DFT results

We ran PBEsol on V_Ba^{0} in hexagonal BaIrGa2 in P6_3/mmc (supercell of 32 atoms) and found that its electronic density of states near the Fermi level (within about 0.4 eV) is 0.647 states/eV per atom. When a neutral Pt-on-Ca antisite in SrCa2Pt8Pd in C2/m (36-atom cell) is calculated with optB88-vdW, the electronic density of states near the Fermi level (within about 0.4 eV) is 0.661 states/eV per atom. We ran LDA on V_S^{0} (next to 6 Y) in trigonal MgY2S3 in P-3m1 (supercell of 24 atoms) and found that its electronic density of states near the Fermi level (within about 0.4 eV) is 0.357 states/eV per atom. When Vac_N^{0} (next to 5 Mo and 1 V) in orthorhombic Ti2VMo5N4 in Pmm2 (supercell of 24 atoms) is calculated with HSE06, the electronic density of states near the Fermi level (within about 0.4 eV) is 0.403 states/eV per atom. We ran r2SCAN+SOC on Pd substituting for Pt in Ru4Pt in P63/mmc (25% Pd) and found that its electronic density of states near the Fermi level (within about 0.4 eV) is 0.921 states/eV per atom. When V_Sc^{0} (next to 2 Ag and 6 Al) in orthorhombic Sc4AgAl3 in Pmmm (supercell of 32 atoms) is calculated with r2SCAN, the electronic density of states near the Fermi level (within about 0.4 eV) is 0.626 states/eV per atom. We ran r2SCAN+rVV10 on YPt4GaAl2 in R-3m and found that its electronic density of states near the Fermi level (within about 0.4 eV) is 0.213 states/eV per atom. We ran GFN1-xTB (tight binding) on As substituting for Ge (site 1 of 2) in Si4CGe3 in P-4m2 (1 in 12) and found that its electronic density of states near the Fermi level (within about 0.4 eV) is 0.176 states/eV per atom. When Bi_S (next to 2 Mo and 1 Nb) in monoclinic NbMo3S3Se5 in Cm (substitution level 1/6) is calculated with LDA (remark: doubtful: the average over energy may be far from the value at the Fermi level itself, and can even change the other way), the electronic density of states near the Fermi level (within about 0.4 eV) is 0.285 states/eV per atom. When cubic MgScNi4 in F-43m is calculated with MS1, the electronic density of states near the Fermi level (within about 0.4 eV) is 0.744 states/eV per atom. We ran r2SCAN+SOC on trigonal Hf3AlCN in P-3m1 and found that its electronic density of states near the Fermi level (within about 0.4 eV) is 0.326 states/eV per atom. We ran BEEF-vdW on a neutral Fe vacancy in SrAcFeO4 in I4mm (35-atom cell) and found that its electronic density of states near the Fermi level (within about 0.4 eV) is 0.336 states/eV per atom, its spin polarisation near the Fermi level is -37.49 %, its net spin magnetisation per cell is 15.52 μ_B and its largest local magnetic moment (spin contribution) is 3.116 μ_B. When Cu_W in D019 WIr3 (substitution level 1/6) is calculated with SG4, the electronic density of states near the Fermi level (within about 0.4 eV) is 0.583 states/eV per atom. We ran HSE12s on Pt_Ni^{0} (site 2 of 3) in trigonal Ru3PtNi3Ge4 in P3m1 (supercell of 33 atoms) and found that its electronic density of states near the Fermi level (within about 0.4 eV) is 0.490 states/eV per atom. We ran PBEsol on orthorhombic ordered LaAl2Sn0.5Si1.5 in Amm2 and found that its electronic density of states near the Fermi level (within about 0.4 eV) is 0.553 states/eV per atom, its ω_max(Γ) of the simulation cell is 358.5 cm-1 and its LaAl2Si2–LaAl2Sn2 mixing energy (I4/mmm endmembers as reference) is 19.76 meV per atom. We ran HSE06 on a neutral Ag-on-Pd antisite (next to 6 Ag and 6 Pd) in Pd5Ag4 in I4/mmm (27-atom cell) and found that its electronic density of states near the Fermi level (within about 0.4 eV) is 0.368 states/eV per atom.